formula	case	functional	remark	result
lanthanum substituted on the hafnium site at the 180° domain wall on (100) in ferroelectric Pca2_1 Hf0.5Zr0.5O2	wall propagation with O ions staying in their original cation tetrahedra, tetragonal pattern conserved, in-register polar layers, layer-by-layer cation alternation along the c axis, defect in charge state -1 at (0, 0, 0) of the nonpolar parent phase's cell, 1 defect per 51 Å² of domain wall	PBEsol on r2SCAN+rVV10 geometries	not checked against measurements; the fixed cell favours places midway through a step; depends on the cell's width; no true barrier, as the top lies below an end in this method; uncorrected for its images' field, which can attract the wall	migration barrier for the domain-wall step through the defect, easier direction -0.004 eV; harder-direction activation barrier for a domain-wall step across the defect 0.000 eV
Gd on the Hf sublattice paired with a missing O atom at the 180° ferroelectric domain wall on (010) in polar orthorhombic (Pca2₁) HfO2	wall: locally Pbca with tetragonal pattern reversed and polar layers in register, charge: +1, defect positions: (0, 0, 0) and (0.25, -0.25, -0.25) in nonpolar parent cell, site: O (CN 3), wall area per complex: 53 Å², wall motion: O crosses cation plane	HSE06 on r2SCAN+rVV10 geometries	not checked against measurements; the defect partly reverses its neighbours; the defect changes its form as the wall passes; a layer can be half reversed, so the wall's places are only nominal; the defect's form is only metastable; a lower path may be missing; uncorrected for its images' field, which can attract the wall	migration barrier for the domain-wall step through the defect, easier direction 1.203 eV; harder-direction activation barrier for a domain-wall step across the defect 1.335 eV; largest overall uphill energy for the domain wall to get past the defect, easier of the two directions 1.371 eV; largest overall uphill energy for the domain wall to get past the defect, harder of the two directions 1.618 eV
missing O atom at the (010) 180° domain wall of ferroelectric orthorhombic HfO2 (space group Pca2₁)	with the tetragonal pattern reversed and the polar layers in register, which is locally Pbca, at +1% biaxial strain across the polar axis, charge 0, defect at (0.25, 0.75, 0.25) of the non-polar parent's cell, 3-fold O site, one defect per 53 Å² of wall, wall moving with oxygen crossing the cation plane	r2SCAN on r2SCAN+rVV10 geometries	not checked against measurements	migration barrier for the domain-wall step through the defect, easier direction 0.817 eV; harder-direction activation barrier for a domain-wall step across the defect 0.863 eV; largest overall uphill energy for the domain wall to get past the defect, easier of the two directions 0.933 eV; largest overall uphill energy for the domain wall to get past the defect, harder of the two directions 0.944 eV; Eb of the pristine domain wall (same wall area) 0.898 eV
Mg dopant on the Zn sublattice at the (11-20)-plane 180° domain wall in wurtzite ZnO	armchair-type IDB, defect with net charge 0e, defect coverage of one per 116 Å², planar wall displacement	r2SCAN+rVV10	not checked against measurements	migration barrier for the domain-wall step through the defect, easier direction 0.985 eV; harder-direction activation barrier for a domain-wall step across the defect 0.985 eV; largest overall uphill energy for the domain wall to get past the defect, easier of the two directions 0.989 eV; largest overall uphill energy for the domain wall to get past the defect, harder of the two directions 0.989 eV; Eb of the pristine domain wall (same wall area) 0.975 eV
Sr in place of Ba at the 180° domain wall on (100) in tetragonal BaTiO3	with a and b clamped to SrTiO3, charge 0, defect at (0, 0, 0) of the non-polar parent's cell, one defect per 65 Å² of wall, wall moving held flat	r2SCAN on r2SCAN+rVV10 geometries	not checked against measurements	migration barrier for the domain-wall step through the defect, easier direction 0.295 eV; harder-direction activation barrier for a domain-wall step across the defect 0.330 eV; largest overall uphill energy for the domain wall to get past the defect, easier of the two directions 0.330 eV; largest overall uphill energy for the domain wall to get past the defect, harder of the two directions 0.330 eV; Eb of the pristine domain wall (same wall area) 0.312 eV
Hf dopant on the Al sublattice at the (21-30)-plane 180° domain wall in wurtzite AlN	IDB* with kinks every 2½ cells, wall stepping by motion of these kinks, +4% biaxial strain perpendicular to the polar axis, charge state +1, one defect per 83 Å² of wall area	r2SCAN on r2SCAN+rVV10 geometries	not checked against measurements; uncorrected for its images' field, which can attract the wall	migration barrier for the domain-wall step through the defect, easier direction 0.456 eV; harder-direction activation barrier for a domain-wall step across the defect 0.461 eV; largest overall uphill energy for the domain wall to get past the defect, easier of the two directions 0.812 eV; largest overall uphill energy for the domain wall to get past the defect, harder of the two directions 0.819 eV
substitutional Y on the Hf site at the 90° head-to-tail (011) domain wall of orthorhombic Pca2_1 HfO2	twin variants related by abc → acb, charge state -1, defect coordinates (0, 0, 0) referred to the paraelectric parent cell, one defect in 74 Å² of wall, wall moves by O displacements within the original cation tetrahedra	HSE06 on r2SCAN+rVV10 geometries	not checked against measurements; the periodic cell distorts the wall's potential step; uncorrected for its images' field, which can attract the wall	migration barrier for the domain-wall step through the defect, easier direction 0.019 eV; harder-direction activation barrier for a domain-wall step across the defect 0.183 eV; largest overall uphill energy for the domain wall to get past the defect, easier of the two directions 0.219 eV; largest overall uphill energy for the domain wall to get past the defect, harder of the two directions 0.246 eV
ytterbium substituted on the hafnium site at the 180° domain wall on (010) in ferroelectric Pca2_1 Hf0.5Zr0.5O2	Pbca-like wall with tetragonal mode reversed and polar layers in registry, layered cation order along c, q = -1, defect at (0, 0, 0) in the nonpolar parent cell, one defect per 53 Å² of wall, wall motion with O passing through the cation plane	PBEsol on r2SCAN+rVV10 geometries	not checked against measurements; uncorrected for its images' field, which can attract the wall	migration barrier for the domain-wall step through the defect, easier direction 0.815 eV; harder-direction activation barrier for a domain-wall step across the defect 0.845 eV; largest overall uphill energy for the domain wall to get past the defect, easier of the two directions 0.815 eV; largest overall uphill energy for the domain wall to get past the defect, harder of the two directions 0.845 eV
Si substituting for Al paired with C substituting for N at the 180° domain wall on (21-30) in wurtzite AlN	IDB* inversion domain boundary, kinks every 2½ unit cells, wall step by motion of these kinks, defect charge 0, positions (0.333, 0.667, 0) and (0.333, 0.667, -0.5) in units of the nonpolar parent's lattice vectors, 1 defect per 82 Å² of wall	r2SCAN on r2SCAN+rVV10 geometries	not checked against measurements	migration barrier for the domain-wall step through the defect, easier direction 0.506 eV; harder-direction activation barrier for a domain-wall step across the defect 1.237 eV; largest overall uphill energy for the domain wall to get past the defect, easier of the two directions 1.208 eV; largest overall uphill energy for the domain wall to get past the defect, harder of the two directions 2.038 eV; Eb of the pristine domain wall (same wall area) 1.027 eV
fluorine substituted on the oxygen site at the 180° domain wall on (010) in ferroelectric Pca2_1 HfO2	defect of charge +1 at the 4-coordinated O site (0.25, 0.25, 0.25) in paraelectric parent coordinates, one per 53 Å² of wall, tetragonal pattern unreversed, polar layers unshifted, oxygen staying within its cation tetrahedron as the wall advances	HSE06 on r2SCAN+rVV10 geometries	not checked against measurements; uncorrected for its images' field, which can attract the wall	migration barrier for the domain-wall step through the defect, easier direction 0.007 eV; harder-direction activation barrier for a domain-wall step across the defect 0.434 eV; largest overall uphill energy for the domain wall to get past the defect, easier of the two directions 0.788 eV; largest overall uphill energy for the domain wall to get past the defect, harder of the two directions 0.789 eV
Ce dopant on the Al sublattice at the (10-10)-plane 180° domain wall in wurtzite AlN	zigzag-type IDB*, defect charge state +1, defect coverage of one per 93 Å² of wall, planar wall displacement	HSE06 on r2SCAN+rVV10 geometries	not checked against measurements; uncorrected for its images' field, which can attract the wall	migration barrier for the domain-wall step through the defect, easier direction 2.798 eV; harder-direction activation barrier for a domain-wall step across the defect 2.879 eV; largest overall uphill energy for the domain wall to get past the defect, easier of the two directions 3.131 eV; largest overall uphill energy for the domain wall to get past the defect, harder of the two directions 3.167 eV
Mg substituting for Al paired with O substituting for N at the 180° domain wall on (11-20) in wurtzite AlN	armchair IDB, pair at (0.333, 0.667, 0) and (0.333, 0.667, -0.5) of nonpolar parent cell, total charge 0, DW area 107 Å²/pair, moving DW kept flat	LDA on r2SCAN+rVV10 geometries	not checked against measurements	migration barrier for the domain-wall step through the defect, easier direction 1.531 eV; harder-direction activation barrier for a domain-wall step across the defect 1.813 eV; largest overall uphill energy for the domain wall to get past the defect, easier of the two directions 2.028 eV; largest overall uphill energy for the domain wall to get past the defect, harder of the two directions 2.521 eV; Eb of the pristine domain wall (same wall area) 1.946 eV
Ba in place of Al at the 180° domain wall on (10-10) in wurtzite AlN	the zigzag inversion boundary IDB*, charge -1, one defect per 93 Å² of wall, wall moving held flat	r2SCAN+rVV10	not checked against measurements; uncorrected for its images' field, which can attract the wall	migration barrier for the domain-wall step through the defect, easier direction 3.919 eV; harder-direction activation barrier for a domain-wall step across the defect 4.021 eV; largest overall uphill energy for the domain wall to get past the defect, easier of the two directions 4.178 eV; largest overall uphill energy for the domain wall to get past the defect, harder of the two directions 4.294 eV
Ta dopant on the Ga sublattice at the (10-10)-plane 180° domain wall in wurtzite GaN	zigzag-type IDB*, defect charge state +2, defect coverage of one per 99 Å² of wall, planar wall displacement	r2SCAN on r2SCAN+rVV10 geometries	not checked against measurements; uncorrected for its images' field, which can attract the wall	migration barrier for the domain-wall step through the defect, easier direction 2.700 eV; harder-direction activation barrier for a domain-wall step across the defect 2.918 eV; largest overall uphill energy for the domain wall to get past the defect, easier of the two directions 3.620 eV; largest overall uphill energy for the domain wall to get past the defect, harder of the two directions 3.685 eV
gallium substituted on the zirconium site at the 180° domain wall on (010) in ferroelectric Pca2_1 ZrO2	defect of charge -1 at (0, 0, 0) in paraelectric parent coordinates, one per 54 Å² of Pbca-like wall, tetragonal pattern inverted, polar layers unshifted, oxygen traversing the cation plane as the wall advances	PBEsol on r2SCAN+rVV10 geometries	not checked against measurements; uncorrected for its images' field, which can attract the wall	migration barrier for the domain-wall step through the defect, easier direction 0.599 eV; harder-direction activation barrier for a domain-wall step across the defect 0.751 eV; largest overall uphill energy for the domain wall to get past the defect, easier of the two directions 0.812 eV; largest overall uphill energy for the domain wall to get past the defect, harder of the two directions 0.814 eV
wz-GaN with V_Ga at the 180° DW on (10-10)	zigzag-type IDB*, defect charge state -3, defect coverage of one per 99 Å² of wall, planar wall displacement	LDA on r2SCAN+rVV10 geometries	not checked against measurements; uncorrected for its images' field, which can attract the wall	migration barrier for the domain-wall step through the defect, easier direction 2.055 eV; harder-direction activation barrier for a domain-wall step across the defect 3.022 eV; largest overall uphill energy for the domain wall to get past the defect, easier of the two directions 4.151 eV; largest overall uphill energy for the domain wall to get past the defect, harder of the two directions 4.213 eV
substitutional Zr on the Hf site at the 90° head-to-tail (011) domain wall of orthorhombic Pca2_1 HfO2	twin variants related by abc → acb, charge state 0, defect coordinates (0, 0, 0) referred to the paraelectric parent cell, one defect in 74 Å² of wall, wall moves by O displacements within the original cation tetrahedra	HSE06 on r2SCAN+rVV10 geometries	not checked against measurements	migration barrier for the domain-wall step through the defect, easier direction 0.055 eV; harder-direction activation barrier for a domain-wall step across the defect 0.065 eV; largest overall uphill energy for the domain wall to get past the defect, easier of the two directions 0.065 eV; largest overall uphill energy for the domain wall to get past the defect, harder of the two directions 0.066 eV; Eb of the pristine domain wall (same wall area) 0.060 eV
O-bound H⁺ at the 180° (11-20) DW in wz-ZnO	armchair-type IDB, defect with net charge +1e, defect coverage of one per 116 Å², planar wall displacement	PBEsol on r2SCAN+rVV10 geometries	not checked against measurements; the defect partly reverses its neighbours; uncorrected for its images' field, which can attract the wall	migration barrier for the domain-wall step through the defect, easier direction 0.830 eV; harder-direction activation barrier for a domain-wall step across the defect 0.830 eV; largest overall uphill energy for the domain wall to get past the defect, easier of the two directions 1.292 eV; largest overall uphill energy for the domain wall to get past the defect, harder of the two directions 1.293 eV
gadolinium substituted on the hafnium site at the 180° domain wall on (100) in ferroelectric Pca2_1 Hf0.5Zr0.5O2	with the tetragonal pattern reversed and the polar layers in register, cations ordered in planes that alternate along c, charge -1, defect at (0, 0, 0) of the non-polar parent's cell, one defect per 51 Å² of wall, wall moving with oxygen crossing the cation plane	r2SCAN+rVV10	not checked against measurements; uncorrected for its images' field, which can attract the wall	migration barrier for the domain-wall step through the defect, easier direction 0.008 eV; harder-direction activation barrier for a domain-wall step across the defect 0.198 eV; largest overall uphill energy for the domain wall to get past the defect, easier of the two directions 0.322 eV; largest overall uphill energy for the domain wall to get past the defect, harder of the two directions 0.336 eV
Ga in place of Zn at the 180° domain wall on (21-30) in wurtzite ZnO	an IDB* with a kink every 2½ cells, whose step moves those kinks, charge +1, one defect per 89 Å² of wall	r2SCAN on r2SCAN+rVV10 geometries	not checked against measurements; uncorrected for its images' field, which can attract the wall	migration barrier for the domain-wall step through the defect, easier direction 0.554 eV; harder-direction activation barrier for a domain-wall step across the defect 0.555 eV; largest overall uphill energy for the domain wall to get past the defect, easier of the two directions 0.570 eV; largest overall uphill energy for the domain wall to get past the defect, harder of the two directions 0.625 eV
nitrogen substituted on the oxygen site at the 180° domain wall on (010) in ferroelectric Pca2_1 Hf0.5Zr0.5O2	DW with no tetragonal-mode reversal or polar-layer shift, alternating (001) cation planes, charge state -1, 4-coordinate O site at (0.25, 0.25, 0.25) of the nonpolar parent, 53 Å² of DW per defect, DW migration with O kept inside its cation tetrahedron	r2SCAN on r2SCAN+rVV10 geometries	not checked against measurements; uncorrected for its images' field, which can attract the wall	migration barrier for the domain-wall step through the defect, easier direction 0.117 eV; harder-direction activation barrier for a domain-wall step across the defect 0.330 eV; largest overall uphill energy for the domain wall to get past the defect, easier of the two directions 0.358 eV; largest overall uphill energy for the domain wall to get past the defect, harder of the two directions 0.367 eV
Yb dopant on the Al sublattice at the (10-10)-plane 180° domain wall in wurtzite AlN	zigzag-type IDB*, defect charge state 0, defect coverage of one per 93 Å² of wall, planar wall displacement	r2SCAN on r2SCAN+rVV10 geometries	not checked against measurements	migration barrier for the domain-wall step through the defect, easier direction 3.239 eV; harder-direction activation barrier for a domain-wall step across the defect 3.350 eV; largest overall uphill energy for the domain wall to get past the defect, easier of the two directions 3.319 eV; largest overall uphill energy for the domain wall to get past the defect, harder of the two directions 3.350 eV; Eb of the pristine domain wall (same wall area) 3.110 eV
Y in place of Hf at the 180° domain wall on (100) in polar orthorhombic (Pca21) Hf0.5Zr0.5O2	with the tetragonal pattern kept and the polar layers in register, cations ordered in planes that alternate along c, charge -1, defect at (0, 0, 0) of the non-polar parent's cell, one defect per 51 Å² of wall, wall moving with oxygen staying in its cation tetrahedron	LDA on r2SCAN+rVV10 geometries	not checked against measurements; the fixed cell favours places midway through a step; depends on the cell's width; uncorrected for its images' field, which can attract the wall	migration barrier for the domain-wall step through the defect, easier direction 0.088 eV; harder-direction activation barrier for a domain-wall step across the defect 0.089 eV; largest overall uphill energy for the domain wall to get past the defect, easier of the two directions 0.349 eV; largest overall uphill energy for the domain wall to get past the defect, harder of the two directions 0.377 eV
Ca dopant on the Al sublattice at the (21-30)-plane 180° domain wall in wurtzite AlN	kinked IDB*, kink spacing 2½ cells, migrating by kink motion, charge state -1, one defect per 82 Å² of wall	HSE06 on r2SCAN+rVV10 geometries	not checked against measurements; uncorrected for its images' field, which can attract the wall	migration barrier for the domain-wall step through the defect, easier direction 0.813 eV; harder-direction activation barrier for a domain-wall step across the defect 0.849 eV; largest overall uphill energy for the domain wall to get past the defect, easier of the two directions 1.292 eV; largest overall uphill energy for the domain wall to get past the defect, harder of the two directions 1.328 eV